Computed values

orthorhombic MgHgPtO<sub>4</sub> (Imma, orthorhombic)
functional: r2SCAN
electron density of states mass: 0.50 m_e
effective density of conduction states at 300 K: 8.9e+18 per cm³
distance to the next conduction band: 0.92 eV
hole mass: 2.3 m_e
hole density of states mass: 2.3 m_e
effective density of valence states at 300 K: 8.9e+19 per cm³

triclinic C<sub>10</sub>H<sub>19</sub>N<sub>2</sub>O<sub>5</sub>P (P-1, triclinic)
functional: r2SCAN+rVV10
electron density of states mass: 11 m_e
effective density of conduction states at 300 K: 9.4e+20 per cm³
distance to the next conduction band: 0.13 eV
hole mass: 11 m_e
hole density of states mass: 7.2 m_e
effective density of valence states at 300 K: 4.8e+20 per cm³